{"compound": "H interstitial near the interface of a-Al₂O₃ and the (-201) face of β-phase Ga₂O₃", "system": "0.2 Å into the β-Ga2O3 from interface 1, bonded to 1 O at charge +1, bonded to 3 Al at charge -1", "method": "HISS", "remark": "one site in one model; shallow levels aren't counted; includes a wider rearrangement of the stack", "favored defect charge state with the Fermi level at E_V of β-Ga₂O₃ [e]": 1, "lowest-formation-energy charge state, E_F at CBM of β-Ga₂O₃ [e]": -1}